Simulation summary

At the DFT (PBE) level, MoNb₄Ru₃ (#229) shows a modulus of rigidity (G) of 69 GPa and an E-modulus of 188 GPa.
According to DFT (r2SCAN), M'-lutetium tantalate has a modulus of rigidity (G) of 70 GPa and an E-modulus of 179 GPa.
At the DFT (r2SCAN) level, F₄HTi (#12) shows a modulus of rigidity (G) of 23 GPa and an E-modulus of 57 GPa.
At the DFT (r2SCAN) level, beryllium fluoride (#217) shows a modulus of rigidity (G) of 14 GPa and an E-modulus of 27 GPa.
According to DFT (r2SCAN), NiPtZn₂ (#123) has a modulus of rigidity (G) of 66 GPa and an E-modulus of 175 GPa.
At the DFT (r2SCAN) level, niobium dioxyfluoride (#152) shows a modulus of rigidity (G) of 69 GPa and an E-modulus of 172 GPa.
At the DFT (r2SCAN) level, BaMgPb (#129) shows a modulus of rigidity (G) of 21 GPa and an E-modulus of 51 GPa.
At the DFT (r2SCAN) level, AsSbU (#129) shows a modulus of rigidity (G) of 49 GPa and an E-modulus of 122 GPa.
At the r2SCAN+rVV10 level, PdSnTh (#216) shows a modulus of rigidity (G) of 46 GPa and an E-modulus of 121 GPa.
According to DFT (PBE), FeIr₄Ru₃ (#65) (no spin) has a modulus of rigidity (G) of 220 GPa and an E-modulus of 538 GPa.
According to DFT (r2SCAN), La2CdSb4 (P-4m2) has a modulus of rigidity (G) of 28 GPa and an E-modulus of 73 GPa.
At the DFT (r2SCAN) level, AlCuO₅P (#12) shows a modulus of rigidity (G) of 50 GPa and an E-modulus of 125 GPa.